Calculated properties

- RbSeO3F (No. 62): r2SCAN meta-GGA electron effective mass 0.74 m₀
- Mg2SiTe4 (No. 62): r2SCAN+rVV10 electron effective mass 0.46 m₀
- LaSbO4 (No. 15): r2SCAN meta-GGA electron effective mass 0.49 m₀
- K2MgNp2S6 (C2/m): r2SCAN+rVV10 electron effective mass 7.80 m₀